DFT results

C32H28MnO10 in P-1, no. 2 / r2SCAN+rVV10 / B/G 2.39 / longitudinal wave speed cL 4.56 km s⁻¹ / transverse elastic wave velocity vt 2.36 km s⁻¹ / average sound velocity 2.64 km s⁻¹ / θD 371 K / lower limit of lattice thermal conductivity 1.1 W m⁻¹ K⁻¹
Sn3O4 in Pbam, 119Sn Mössbauer spectrum / r2SCAN meta-GGA / average Mössbauer isomer shift (IS) referenced to CaSnO3 or SnO2 2.13 mm/s
ScMnPdPt in Pmmm / r2SCAN meta-GGA / absolute value of the spin moment μS at the Mn site (SOC included) 4.05 Bohr magnetons
Pd2 Si1 Tb1 in Pnma, no. 62 / r2SCAN meta-GGA / atomic volume 17.6 A^3/atom
Br10 Cu3 K4 in I4/mmm, no. 139 / r2SCAN+rVV10 / nearest-neighbour bond length d(Cu–Br) 2.53 angstrom / nearest-neighbour bond length d(K–Br) 3.24 angstrom
Cl9 K2 Nb3 in C2/m, no. 12 / r2SCAN+rVV10 / conduction-band density-of-states effective mass 13 mₑ / effective density of states in the conduction band at 300 K 1.1e+21 cm^-3 / energy separation to the next conduction band 0.00 eV / hole eff. mass 8.2 mₑ / hole DOS effective mass 6.4 mₑ / effective valence band density of states (300 K) 4.1e+20 cm^-3
Mn1 Mo2 Nb3 in Cmmm, no. 65 / r2SCAN meta-GGA / (ρλ)_max (worst transport axis) 22.7 ×10⁻¹⁶ Ω m²
C2H9AsN4O4S in P-1, no. 2 / r2SCAN+rVV10 / energy offset between the first and second valence bands 0.01 eV
Cl2 Cs6 Pt1 in Pnnm, no. 58 / r2SCAN+rVV10 / nearest-neighbour bond length d(Cs–Pt) 3.33 angstrom / nearest-neighbour bond length d(Cs–Cl) 3.47 angstrom
CmIO5 in C2/c, no. 15 / r2SCAN meta-GGA / calculated fundamental gap including spin–orbit effects 1.08 eV
Cr3NiAs4 in P2/m / r2SCAN meta-GGA / shear modulus of elasticity 63.0 GPa / Young modulus 158 GPa / Poisson's coefficient ν 0.25 / mass per unit volume 6.60 g/cm³ / bulk modulus 106 GPa / AU 0.44
LaIr2Sn4 in Pnma / r2SCAN meta-GGA / Fermi-level DOS including spin-orbit effects 0.25 per eV per atom
Ag1 Co2 Y2 in Cmmm, no. 65 / r2SCAN meta-GGA / maximum spin moment within an atomic sphere 1.49 Bohr magnetons
F8 In2 Sr1 in C2/m, no. 12 / r2SCAN meta-GGA / bulk modulus 107 GPa
Ge2 La1 Mg1 Ni2 in P-3m1, no. 164 / r2SCAN meta-GGA / La-site Vzz -2.27 ×10²¹ V/m² / quadrupole asymmetry parameter for lanthanum 0.00 / unsigned quadrupole coupling constant (QCC) of La 11.3 MHz / highest La NQR frequency 2.42 MHz / Mg-site Vzz 1.05 ×10²¹ V/m² / quadrupole asymmetry parameter for magnesium 0.00
As2 Mg1 Ru2 in I4/mmm, no. 139 / r2SCAN meta-GGA / absorption cross section per unit volume of a small sphere in water from 400 to 700 nm 13 μm²/μm³ / absorption cross section per unit volume of a small sphere in water from 700 to 1350 nm 7.2 μm²/μm³